First-principles data

HSE06 predicts that cubic GaAs(100) on a cubic AlAs(100) substrate, fit 2 has a valence offset (film less substrate) of 0.54 eV. In the lab, the interface of GaAs with AlAs shows a valence band offset of 0.44 eV (GaAs's edge is the higher, 300 K).
r2SCAN+rVV10 with HSE06 band edges predicts that orthorhombic LaYO3(110) on a hexagonal ZnO(11-20) substrate has a valence offset (film less substrate) of 0.10 eV and a conduction offset (film less substrate) of 3.94 eV.
r2SCAN+rVV10 with HSE06 band edges predicts that rock-salt NiO(100) on a tetragonal BaTe3(001) substrate has a valence offset (film less substrate) of -0.20 eV and a conduction offset (film less substrate) of 3.05 eV.
r2SCAN+rVV10 with HSE06 band edges predicts that rhombohedral AlF3(10-14) on a tetragonal InGaAs2(112) [zincblende (110)] substrate has a valence offset (film less substrate) of -7.33 eV and a conduction offset (film less substrate) of 2.86 eV.
r2SCAN+rVV10 with HSE06 band edges gives Pmc21 ScAlN2(110) [wurtzite (10-10)] on P3121 BeF2(10-10) a valence offset (film less substrate) of 4.86 eV and a conduction offset (film less substrate) of -2.00 eV.
r2SCAN+rVV10 with dielectric-dependent hybrid r2SCAN band edges gives cubic Ge(110) on a cubic SiGe(110) substrate (remark: not checked against measurements) a valence offset (film less substrate) of 0.42 eV and a conduction offset (film less substrate) of 0.02 eV.
r2SCAN+rVV10 with HSE06 band edges gives orthorhombic Sb2Se3(100) on a TiO2(112) [I41/amd] substrate (remark: this method missed its lab check) a valence offset (film less substrate) of 2.75 eV and a conduction offset (film less substrate) of 0.50 eV. When the interface of TiO2 with Sb2Se3 is measured, the conduction band offset is 0.74 eV (Sb2Se3's edge is the higher, film, from valence band offset and separately derived band gaps, HAXPES Kraut method).
r2SCAN+rVV10 predicts that cubic InP(110) on a tetragonal CuInSe2(110) substrate has a valence offset (film less substrate) of -0.51 eV.
r2SCAN+rVV10 with HSE06 band edges gives cubic Gd2O3(110) on a rhombohedral LiTaO3(11-20) substrate (remark: 4f levels left out) a valence offset (film less substrate) of 0.44 eV and a conduction offset (film less substrate) of 0.59 eV.
r2SCAN+rVV10 with HSE06 band edges predicts that Pnma YF3(010) on F-43m ZnS(110) has a valence offset (film less substrate) of -4.23 eV and a conduction offset (film less substrate) of 2.68 eV.
r2SCAN+rVV10 with HSE06 band edges predicts that tetragonal Ba2SnO4(001) on a cubic GaAs(100) substrate has a valence offset (film less substrate) of -3.04 eV and a conduction offset (film less substrate) of 0.08 eV.
r2SCAN+rVV10 with HSE06 band edges gives pyrochlore La2Zr2O7(110) on a chalcopyrite ZnSnSb2(110) substrate a valence offset (film less substrate) of -3.57 eV and a conduction offset (film less substrate) of 1.62 eV.
r2SCAN+rVV10 with HSE06 band edges predicts that cubic Ag2O(100) on a trigonal Sm2O2S(0001) substrate (remark: 4f levels left out) has a valence offset (film less substrate) of -0.09 eV and a conduction offset (film less substrate) of -2.99 eV.
r2SCAN+rVV10 with HSE06 band edges predicts that rhombohedral Ga2O3(10-11) on a cubic YN(100) substrate has a valence offset (film less substrate) of -2.38 eV and a conduction offset (film less substrate) of 1.19 eV.
r2SCAN+rVV10 with HSE06 band edges predicts that orthorhombic PbZrO3(001) on a rhombohedral BaTiO3(11-20) substrate has a valence offset (film less substrate) of 1.91 eV and a conduction offset (film less substrate) of 1.78 eV.
r2SCAN+rVV10 with dielectric-dependent hybrid r2SCAN band edges predicts that chalcopyrite AgAlTe2(101) on a chalcopyrite AgGaTe2(101) substrate, fit 2 (remark: not checked against measurements) has a valence offset (film less substrate) of -0.34 eV and a conduction offset (film less substrate) of 0.79 eV.
r2SCAN+rVV10 with HSE06 band edges predicts that tetragonal PtS(101) on a fluorite CaF2(111) substrate has a valence offset (film less substrate) of 4.48 eV and a conduction offset (film less substrate) of -3.44 eV.
r2SCAN+rVV10 with HSE06 band edges gives I-42m Cu2CdGeTe4(110) on R-3m KErTe2(10-11) (remark: 4f levels left out) a valence offset (film less substrate) of 0.23 eV and a conduction offset (film less substrate) of -0.89 eV.
r2SCAN+rVV10 with HSE06 band edges gives tetragonal BaO2(110) on a monoclinic Ag2ZnSiO4(010) substrate a valence offset (film less substrate) of 0.58 eV and a conduction offset (film less substrate) of 2.26 eV.
r2SCAN+rVV10 with HSE06 band edges gives cubic Rb2O(111) on a monoclinic Y2S3(10-1) substrate a valence offset (film less substrate) of 1.25 eV and a conduction offset (film less substrate) of 1.66 eV.
r2SCAN+rVV10 with HSE06 band edges gives rhombohedral KYS2(10-14) on a chalcopyrite ZnSnSb2(110) substrate a valence offset (film less substrate) of -1.88 eV and a conduction offset (film less substrate) of 1.01 eV.
r2SCAN+rVV10 with HSE06 band edges gives trigonal CaMg2N2(10-11) on a chalcopyrite CaGeN2(100) substrate a valence offset (film less substrate) of 1.08 eV and a conduction offset (film less substrate) of 0.38 eV.
HSE06 predicts that cubic ZnSe(110) on a cubic GaAs(110) substrate has a valence offset (film less substrate) of -1.01 eV. As measured, the interface of GaAs with ZnSe has a valence band offset of 1 eV (in size, film, (001) face, Ga-rich interface, Ga/As XPS intensity ratio 1.5).
r2SCAN+rVV10 with HSE06 band edges predicts that tetragonal CuGaS2(110) on a cubic GaP(110) substrate has a valence offset (film less substrate) of -0.18 eV and a conduction offset (film less substrate) of -0.21 eV.
r2SCAN+rVV10 with HSE06 band edges gives cubic ErAuSn(110) on a tetragonal InGaAs2(112) [zincblende (110)] substrate (remark: 4f levels left out) a valence offset (film less substrate) of 0.63 eV and a conduction offset (film less substrate) of 0.10 eV.
r2SCAN+rVV10 with HSE06 band edges predicts that I-42d CaGeN2(001) on C2/m As2Te3(001) has a valence offset (film less substrate) of -0.46 eV and a conduction offset (film less substrate) of 2.89 eV.
r2SCAN+rVV10 with HSE06 band edges gives cubic YN(100) on a hexagonal BaNiO3(11-20) substrate a valence offset (film less substrate) of 2.51 eV and a conduction offset (film less substrate) of 0.38 eV.
r2SCAN+rVV10 with HSE06 band edges gives C2/m Sb2AsS2(20-1) on F-43m InP(100) a valence offset (film less substrate) of 0.30 eV and a conduction offset (film less substrate) of -0.47 eV.
r2SCAN+rVV10 with HSE06 band edges gives hexagonal CdS(10-10) on a tetragonal Ba3In2O6(001) substrate a valence offset (film less substrate) of 0.21 eV and a conduction offset (film less substrate) of 0.29 eV.
r2SCAN+rVV10 with HSE06 band edges gives I-4 ZnGa2Te4(100) on I-42m Cu2CdGeSe4(001) a valence offset (film less substrate) of -1.00 eV and a conduction offset (film less substrate) of -0.29 eV.
r2SCAN+rVV10 with HSE06 band edges gives rhombohedral BaSiF6(10-10) on a cubic RuGe(100) substrate a valence offset (film less substrate) of -5.91 eV and a conduction offset (film less substrate) of 3.85 eV.
r2SCAN+rVV10 with HSE06 band edges gives rhombohedral BaSiF6(10-10) on a ferroelectric orthorhombic ZrO2(100) substrate a valence offset (film less substrate) of -2.44 eV and a conduction offset (film less substrate) of 2.37 eV.